{"compound": "Al2AsP", "space_group": "#156", "system": "4 + 4 superlattice", "method": "DFT-PBEsol", "crystallographic density Dx [g/cc]": 3.057, "avg. NN distance rNN [Å]": 2.405, "cell length a [Å]": 3.938, "c [Å]": 25.87, "mean nearest-neighbour (NN) distance of phosphorus for a coordination number of 4 [Å]": 2.393, "mean nearest-neighbour (NN) distance of arsenic for a coordination number of 4 [Å]": 2.440}
{"compound": "Al2Y2SiGe", "space_group": "#38", "system": "1 + 1 superlattice", "method": "DFT-PBE", "crystallographic density Dx [g/cc]": 4.583, "avg. NN distance rNN [Å]": 2.768, "cell length a [Å]": 5.746, "unit-cell parameter b [Å]": 4.038, "c [Å]": 10.38, "mean nearest-neighbour (NN) distance of silicon for a coordination number of 9 [Å]": 2.850}
{"compound": "NiMnCd2O4", "space_group": "#156", "system": "1 + 1 superlattice", "method": "DFT (LDA)", "remark": "not the ground state", "crystallographic density Dx [g/cc]": 6.335, "avg. NN distance rNN [Å]": 1.980, "cell length a [Å]": 3.323, "c [Å]": 11.03, "mean nearest-neighbour (NN) distance of nickel for a coordination number of 4 [Å]": 1.941, "mean nearest-neighbour (NN) distance of manganese for a coordination number of 4 [Å]": 1.964}
{"compound": "ScHfN2", "space_group": "#123", "system": "3 + 3 superlattice", "method": "DFT-PBE", "crystallographic density Dx [g/cc]": 9.000, "avg. NN distance rNN [Å]": 2.224, "cell length a [Å]": 3.203, "c [Å]": 13.57, "mean nearest-neighbour (NN) distance of hafnium for a coordination number of 6 [Å]": 2.266, "mean nearest-neighbour (NN) distance of scandium for a coordination number of 6 [Å]": 2.262}